Compound & Space group & System & Theory & Remark & Result & expt. \\
\hline
Pt3Ag2Cu & P-3m1 & - & PBEsol & - & lowest zone-center optical phonon frequency (negative if imaginary) 34.63 cm-1 & - \\
SrCuTeF & P4/nmm & uniaxial [100] strain of -1.2% & PBEsol & - & average ε∞ 6.917; n_avg (long-wavelength limit, mean over directions) 2.630 & - \\
MnFeSn2 & Fm-3m & - & PET-OMat-S (machine-learned potential) & - & lowest zone-center optical phonon frequency (negative if imaginary) 150.0 cm-1 & - \\
SrIr2P2 & P3_221 & - & SevenNet-l3i5 (machine-learned potential) & - & lowest zone-center optical phonon frequency (negative if imaginary) 57.37 cm-1 & - \\
Rb2GaH5 & I4mm & with the lattice vectors of Rb2AuH5 & PBEsol & without LO-TO splitting & top zone-centre optical mode 1644 cm-1 & - \\
ordered ZnS0.75Te0.25 & I-42m & - & HSE06 & - & calculated E_gap 2.7 eV & - \\
Au2CuSi & P4/mmm & - & rSCAN & - & electronic density of states near the Fermi level (within about 0.2 eV) 0.281 states/eV per atom; average vF 9.856 10⁵ m/s & - \\
AuIn2 & I4/mcm & - & HSE06 & - & ΔEf -0.2 eV per atom & AuIn2 (Fm-3m): formation enthalpy = -18 kcal/mol, or -0.26 eV/atom (298.15 K) \\
Sc2NiAg & Fm-3m & - & PET-OMat-S (machine-learned potential) & - & isotropic shear modulus μ (Hill approximation) 26.87 GPa; Young's modulus (Voigt–Reuss–Hill average) 73.45 GPa; second-order elastic constant C11 115.6 GPa; second-order elastic constant C12 80.19 GPa; second-order elastic constant C44 35.54 GPa; ν (Hill average) 0.367 & - \\
Zr4CN3 & P2/m & - & r2SCAN & - & V/N 12 A^3/atom & - \\
ordered In0.25Al0.25Ga0.5As & Amm2 & - & PBEsol & - & lowest zone-center optical phonon frequency (negative if imaginary) 43.98 cm-1 & - \\
TiCoPtGa & I-4m2 & at 4 GPa & LAK & - & calculated E_gap 0.0 eV & - \\
Au2AgIn & P4/mmm & - & r2SCAN+D3(BJ) & - & calculated E_gap 0.0 eV & - \\
YLuGe2O7 & C2 & - & PBEsol & - & ΔEf -2.7 eV per atom & - \\
ordered In0.25Al0.75N & Amm2 & +1.5% (001) biaxial strain & r2SCAN & - & lowest zone-center optical phonon frequency (negative if imaginary) 143.2 cm-1; mean κ_lat (T = 300 K) 79.05 W/m-K; average κL at 300 K (isotopically pure) 79.54 W/m-K & - \\
ordered In0.6Ga0.4P0.8Sb0.2 & R3m & - & PET-OMAD-S (machine-learned potential) & - & bulk modulus B 61 GPa & - \\
Ir2RhP3I5Cl & Cm & - & rVV10 & - & isotropic shear modulus μ (Hill approximation) 17.81 GPa; Young's modulus (Voigt–Reuss–Hill average) 46.88 GPa; maximum phonon frequency at Γ (simulation cell) 407.8 cm-1; mixing energy relative to Rh3P3I5Cl and Ir3P3I5Cl in the P31m structure -2.134 meV atom⁻¹; ν (Hill average) 0.316 & - \\
Hg4S3Te & Cm & - & PBEsol & - & V/N 27 A^3/atom & - \\
ZrGeO4 & Cmmm & uniaxial [100] strain of -0.75% & PBEsol & - & E_strained − E_unstrained 0.682 meV atom⁻¹; applied uniaxial stress (σ > 0 for tension) -2.514 GPa & - \\
Li2ZnSc2Se4S & Cm & - & PBEsol & doubtful & hole effective mass mh* harmonically averaged over directions 1.056 m₀ & - \\
RuGe2 & Pnnm & - & r2SCAN+rVV10 & - & V/N 16 A^3/atom & - \\
NiGaF6 & R-3 & - & r2SCAN & - & ΔEf -2.4 eV per atom & - \\
PbFCl-type SrFI & - & - & r2SCAN & - & low-frequency dielectric constant 7 & - \\
AgCuCdSiSe4 & I-4 & uniaxial [110] strain of +3.6% & PBEsol & - & lowest zone-center optical phonon frequency (negative if imaginary) 29.75 cm-1 & - \\
ZrSn2S4Se2 & P3m1 & uniaxial [11-20] strain of -3% & r2SCAN+D3(BJ) & without LO-TO splitting & top zone-centre optical mode 359 cm-1 & - \\
ordered W0.5Mo0.5Se2 & R3m & with the lattice vectors of WMoS4 & r2SCAN+rVV10 & without LO-TO splitting & top zone-centre optical mode 372 cm-1 & - \\
4Hb-TaS2 & P63/mmc & +1% biaxial strain in the (0001) plane & r2SCAN+D3(BJ)-ATM & - & electronic density of states near the Fermi level (within about 0.4 eV) 0.531 states/eV per atom; E_strained − E_unstrained 3.014 meV atom⁻¹; mean in-plane normal stress in the tension-positive convention 2.419 GPa & - \\
In2Ga2SeS2Te & Cm & - & r2SCAN+D3(BJ) & - & V/N 27 A^3/atom & - \\
PdAg3N & Pm-3m & - & PBEsol & - & bulk modulus B 137 GPa & - \\
Ir6Cd3Al2Ga & Cmmm & - & LDA & doubtful: it includes the strain energy of another functional's geometry & mixing energy relative to Ir2CdAl and Ir2CdGa in the P4/mmm structure 0.323 meV atom⁻¹ & - \\
Cs2ZnGeCl6 & Fm-3m & - & PBEsol+D3(BJ) & - & ΔEf -1.6 eV per atom & - \\
InGaAlPAs2 & Cm & - & MACE-MPA-0 (machine-learned potential) & - & mixing energy relative to Ga2AlPAs2 and In2AlPAs2 in the Cm structure 3.869 meV atom⁻¹ & - \\